Computed values

Compound, Symmetry, Method, Result
SnIn2Ni9, "P4/mmm, no. 123", r2SCAN, N(E_F) 0.77 per eV per atom
GaInV6, "Pm-3, no. 200", r2SCAN, cell volume per atom 15.0 A^3/atom
Sc2GeTe4, "C2/m, no. 12", r²SCAN+rVV10, average Bader volume of Sc 11.9 Å3; average Bader volume of Ge 19.8 Å3; average Bader volume of Te 40.7 Å3
SnGa2Au3, "Pmma, no. 51", r2SCAN, spectral width of the hyperbolic regime 0.00 eV; interband ε_2 averaged over 800–2500 nm 54